## Si(100)-(2×1), with one H on each dimer atom, reaction Si-H* + SiH2I2 → Si-I* + SiH3I, 1.18 nm² cell
r2SCAN+rVV10 results
d_TS(Si–I) of the bond formed in the reaction: 3.32 Å
d_TS(Si–H) of the bond formed in the reaction: 1.57 Å
Si–H separation at the saddle point for the bond that breaks: 1.74 Å
Si–I separation at the saddle point for the bond that breaks: 2.94 Å
lower bound on the imaginary frequency of the transition state: 86 cm^-1
ΔE_ZPE of the transition state with respect to the isolated reactants: -0.03 eV

## (001)-oriented polar orthorhombic HfO₂ (space group Pca2_1) between short-circuited nitrogen-terminated ZrN(111) electrodes, 8 cation planes thick, rock-salt ZrN strained to fit the film, abrupt single-domain model, polarization counted from cubic fluorite
r2SCAN+rVV10 results
remark: not checked against measurements
lowest eigenvalue of the in-plane strain tensor of the electrode matched to the film (tension positive): -6.9 %
maximum principal strain of the electrode matched to the film (tensile positive): 3.2 %

## gas-phase dissociative electron attachment e⁻ + AlMe2F → AlMe2⁻ + F
CCSD(T)//ωB97X-D3(BJ) results
remark: not checked against measurements
reaction threshold energy from thermochemistry at 0 K: 5.98 eV

## alpha-quartz SiO₂, N replacing O next to the Cu interstitial, charge -1, spin 1/2, about C1 symmetry, nucleus: N with 2 Si at 1.64 Å and 1 Cu at 1.90 Å, part of the defect, 1.9 Å from the atom with the most spin
r2SCAN on HSE06 geometries results
remark: this charge is never the stable one; in a test radical the isotropic part was over 25% off the all-electron value
isotropic part of the nitrogen-14 hyperfine tensor: 15.5 MHz
¹⁴N anisotropic hyperfine constant b (A∥ = a + 2b): 2.03 MHz

## the gas-phase reaction ZnMe(iPr) → ZnHMe + propene
CCSD(T)//PBE0-D3(BJ) results
remark: not checked against measurements
one-step enthalpic barrier at 298 K: 191.8 kJ/mol

## Si-terminated CoSi₂(111) surface with one Si atom at 4.5 Å depth replaced by Hf
r2SCAN+rVV10 on rescaled rev-vdW-DF2 geometries results
remark: the same calculation in rev-vdW-DF2 missed its lab check on pure metals; the thin clean slab is slightly more stable with its upper planes slid
E_sub (Hf replacing Si, solid Hf and Si as references): 0.59 eV
segregation energy E_seg with respect to the same type of site at a depth of 6.1 Å (negative if this site is favoured): 0.00 eV

## (110) MgF₂, reaction Mg(CH3)* + F* → Mg vacancy + MgF(CH3)(g) at a top Mg atom (originally bonded to 5 F), 1.58 nm² cell
r2SCAN+rVV10 results
remark: not checked against measurements; a state may be metastable
etch product desorption energy: 4.69 eV

## elementary step CH₃CH₂CHC* → CH₃CHCHC* + H* on the Al-terminated (110) surface of γ-TiAl
optB88-vdW//rev-vdW-DF2 results
remark: not checked against measurements
Δ_rE for separately adsorbed species: -0.12 eV

## the fcc Cu(001) / fcc Ir(001) junction, listed from the bottom up, matched at 10:9 surface cells, strained by up to 1%, each crystal's close-packed rows turned from the last one's by 18°
DFT (PBEsol) results
remark: the same calculation in r2SCAN missed its lab check; an idealized interface
adhesion work of Ir atop Cu: 3.90 J m-2

## slab model of the antipolar orthorhombic Pbca HfO₂ (211) surface (free-standing, 5 cation layers), indexed on a 10.0 × 5.2 × 5.0 Å cell, in-plane lattice relaxed, with areas as cut, bare
one-shot HSE06 on r2SCAN+rVV10 orbitals and geometries results
remark: this method missed its lab check; the k-mesh can miss a band edge
ionization energy from the bulk VBM averaged over both surfaces: 8.36 eV

## bare Si(001)-2×1 surface, reaction SiH3CH3(g) → SiH2CH3* + H* (dissociative adsorption; SiH2CH3 goes to the Ge atom and H to the Si atom) at neighbouring atoms of two dimers in one row (bare Si and bare Ge), 2.36 nm² cell
r2SCAN+rVV10 results
ZPE(TS) − ZPE(adsorbed state): -0.06 eV
zero-point correction to E_TS, with the separated reactants as the zero of energy: -0.03 eV
zero-point vibrational energy (ZPVE) correction to the adsorption energy of the reactant before it reacts: 0.02 eV

## electron-impact production of H⁺ from gaseous TeH with neutral Te and 2 free electrons in the final state
r2SCAN-D4//ωB97X-D3(BJ) results
remark: not checked against measurements
reaction threshold energy from thermochemistry at 0 K: 16.36 eV

## an adlayer of atomic H on Rh(211), 1.07 nm² cell
RPBE//rev-vdW-DF2 results
average formation energy per adsorbate at a coverage of 20.6 nm⁻², relative to gas-phase H₂: -0.25 eV
average formation energy per adsorbate at a coverage of 22.5 nm⁻², relative to gas-phase H₂: -0.21 eV
average formation energy per adsorbate at a coverage of 23.4 nm⁻², relative to gas-phase H₂: -0.20 eV

## bare (111) face of copper, reaction HfCp(NMe2)3 → Hf(C5H5)(NMe2)2* + NMe2* (HfCp(NMe2)3 = (cyclopentadienyl)tris(dimethylamido)hafnium) at a full inhibitor layer of methanethiol (bound by MeSH → CH3S* + ½ H2; 6.1 per nm²), less one molecule per cell,, 1.48 nm² cell, gas at 10 Pa
transition-state theory on optB88-vdW//r2SCAN+rVV10 results
remark: not checked against measurements; an unconfirmed saddle; the inhibitors move aside, over an unknown barrier; with estimated vibrations
log10(k/s⁻¹) from the adsorbed state at 250 °C: -3.6

## clean Si0.75Ge0.25(001)-2×1, band of the Si-H stretch of SiH bonded to Ge and two Si (one mode per cell) at the reacting site after the step GeH4(g) → GeH3* + H* (at the two atoms of one dimer (bare Si and bare Si)), 2.4 nm² cell
DFT (PBEsol) results
remark: not checked against measurements; the product may have lower forms
infrared intensity I_⊥ (per cell, field perpendicular to the surface plane): 13 km/mol

## Mo (Im-3m, cubic), unsupported (111) film with a thickness of 0.18 nm, made, 2 atomic layers
PBEsol on rescaled r2SCAN geometries results
largest atomic moment, m_max: 1.88 Bohr magnetons
lowest site magnetic moment (largest moment taken as positive): -1.88 Bohr magnetons
net total of the atom-resolved magnetic moments (2-atom cell): 0.00 Bohr magnetons

## a single Ni adatom on bare cubic TaN(100), distorted, unreacted with the surface
RPBE results
remark: the same calculation in r2SCAN+rVV10 missed its lab check; a soft, vacancy-free slab, unlike the real crystal
binding energy relative to the free atom (positive = bound): 2.73 eV

## perovskite SrTiO3 with 5 Ca for Sr in 8 formula units, one quasi-random cell, stress-free
DFT-LDA results
remark: not checked against measurements; the perovskite cell's tilts and polarity may come from its cation order
ΔE_f w.r.t. 0.375 SrTiO₃ + 0.625 CaTiO₃ (both perovskite): 67.0 meV per formula unit

## SiCl2I2 adsorbed on Co/Si-terminated CoSi(100)
r2SCAN+rVV10//rev-vdW-DF2 results
remark: the same calculation in rev-vdW-DF2 missed its lab check; an adsorbed state has a lower form, perhaps behind a barrier; the slab's lower magnetic state isn't used
surface binding energy of the adsorbate, E_b (negative if bound): -1.59 eV
E_form using HCl, SiH₄, HI and H₂ gases as references: -4.58 eV

## a-InGaZnO₄, O atom (bonded to 2 In, 1 Ga and 1 Zn; 2.86 Å from the defect) at an O vacancy holding one H (charge -1; as H on metal; the missing O was bonded to 2 Ga and 1 Zn; nearest metals Ga at 1.9 Å, Zn at 2.1 Å, Ga at 2.7 Å, Ga at 3.1 Å and Zn at 3.4 Å)
r2SCAN meta-GGA results
remark: such values missed their lab check; a learned potential made the glass; it may ionize in a larger cell; metals trap two of the electrons, and in HSE06 such forms are almost never as stable as charge +1
oxygen-17 quadrupolar coupling C_Q: 2.36 MHz
asymmetry parameter η of the electric field gradient tensor: 0.53

## AlN, Y replacing Al next to the Al vacancy, net spin 2 μB at charge -1 and 1 μB at charge -2, in a metastable form at charge -1
r2SCAN meta-GGA results
remark: such values missed their lab check
structural relaxation energy of the q = -1 state from the atomic positions of the q = -2 state: 0.52 eV
Huang–Rhys factor in charge state -1, starting from the geometry of charge state -2: 9.9
accepting-mode phonon energy ħΩ for charge state -1, along the -1/-2 configuration coordinate: 39 meV
structural relaxation energy of the q = -2 state from the atomic positions of the q = -1 state: 0.60 eV
Huang–Rhys factor in charge state -2, starting from the geometry of charge state -1: 11
accepting-mode phonon energy ħΩ for charge state -2, along the -1/-2 configuration coordinate: 44 meV

## a-Ta₂O₅ with a surface OH coverage of 4.7 per nm², MoCl5 adsorbed on a full inhibitor layer of acetic acid (bound by AcOH + OH* → C2H3O2* + H2O; 3.9 per nm²), 1.27 nm² cell
transition-state theory on optB88-vdW//r2SCAN+rVV10 results
remark: not checked against measurements; one patch of a glass that a learned potential made; the slab has a lower form; with estimated vibrations
activation energy for molecular desorption from the Arrhenius equation at 400 °C: 1.36 eV
250 °C rate constant for desorption as the intact molecule, as log10(k/s⁻¹): 3.8
400 °C rate constant for desorption as the intact molecule, as log10(k/s⁻¹): 6.7
550 °C rate constant for desorption as the intact molecule, as log10(k/s⁻¹): 8.6

## an extra Cu atom in amorphous SiO2 of low density, Fermi level at mid-gap
DD-PBE0 on r2SCAN geometries results
remark: not checked against measurements; the glass is a bond-switching model
energetically favored charge state: 1 e

## wurtzite GaN alloyed with Li and Nb at 12.5% and 12.5% of the cation sites, respectively, stress-free, one quasi-random Ga36Li6Nb6N48 cell, single domain
HSE06 hybrid DFT results
remark: the same calculation in r2SCAN+rVV10 missed its lab check
d31: -1.0 pm/V
d15: -2.0 pm/V

## single-layer MoS₂, one impact of a neutral 25 eV Ar atom, incident along the normal, on a line that passes 0.98 Å from S at the top and 1.12 Å from Mo 1.6 Å below the top, slab at 0 K, at the moment of the greatest force on the projectile
r2SCAN molecular dynamics results
remark: one trajectory, not a mean
net force on the projectile: 20.5 eV/Å
projectile–nearest S distance: 1.73 Å
depth of the projectile relative to the highest host atom (positive below, negative above): -1.00 Å
instantaneous projectile kinetic energy: 10.88 eV

## Sm-type Li, r2SCAN structure
HSE06 + Boltzmann transport with a constant mean free path results
remark: the same calculation in r2SCAN missed its lab check
apparent carrier conc. n_Hall at 295 K (from magnitude of avg. R_H): 6.02 ×10²² cm⁻³
μ_H/λ at 295 K (mean free path λ in nm): 1.05 cm² V⁻¹ s⁻¹

## the product complex of the gas-phase abstraction GaF3 + SiH3 → GaF2 + SiH3F, doublet
r2SCAN-D4//ωB97X-D3(BJ) results
remark: not checked against measurements
H(298 K) − ΣH(free reactants, 298 K): -148.6 kJ/mol

## PO(ads) on Al₃Ti(110) with Al termination
rev-vdW-DF2 results
remark: this method missed its lab check
energy of formation from H₂O(g), PH₃(g) and H₂(g): -1.19 eV

## Nb(CH₃)₃Cl* → Nb(CH₃)₃* + Cl* on the Si-terminated NbSi₂(10-12) surface
r2SCAN+rVV10//rev-vdW-DF2 results
remark: this method puts whole depositions too far uphill; the surface itself rearranges
Δ_rE for separately adsorbed species: -0.60 eV

## supported Co_3 cluster on bare RuO₂(110), lowest heaped or upright form
DFT (PBEsol) results
remark: the slab's magnetism may be an artefact
shortest intracluster Co–Co distance: 2.15 Å
nearest-neighbor distance to a surface O atom: 1.85 Å
Bader net charge on the supported cluster (positive = electron-deficient): 1.29 e
Σm_Hirshfeld over the cluster atoms (spin only): 6.0 Bohr magnetons
E_adh, frozen free-cluster reference (positive = bound): 6.74 eV

## intermediate of the gas-phase oxidative addition RhCp + Si2H6 → Rh(SiH3)2Cp, triplet, with both the old and the new bonds
ωB97M-V//ωB97X-D3(BJ) results
remark: not checked against measurements
H(298 K) − ΣH(free reactants, 298 K): -121.2 kJ/mol

## (0001)-oriented α-Al₂O₃ with a hydroxylated surface (15.3 bridging OH sites/nm²), band of the bend of CH bonded to two C (mixed with the C-C stretch of CH bonded to two C; bend of OH bonded to two Al and Hf; the 2nd highest in wavenumber of 7 such; one mode per cell) at the reacting site after the step O-H* + Hf(MeCp)2Me(OMe) → O-Hf(MeCp)2(OMe)* + CH4, 1.4 nm² cell
DFT (PBEsol) results
remark: not checked against measurements; the product may have lower forms; rough, from few k-points
in-plane IR intensity per cell (x + y): 60 km/mol